Simulation summary

Q: What does MACE-MPA-0 (machine-learned potential) give for YLaSiGeO7 (P1, #1)?
A: The formation enthalpy is -3.07 eV per atom.

Q: What does PET-OMat-S (machine-learned potential) give for AuCuSn2 (P-6m2, #187)?
A: The formation enthalpy is -0.13 eV per atom.

Q: What does r²SCAN+D4 give for La3In4Cl (I4/mcm, #140) (remark: doubtful: it includes the strain energy of another functional's geometry)?
A: The formation enthalpy is -1.09 eV per atom.

Task: estimate the DFT (PBEsol) result for defect chalcopyrite cadmium gallium selenide.
Answer: formation enthalpy -0.59 eV per atom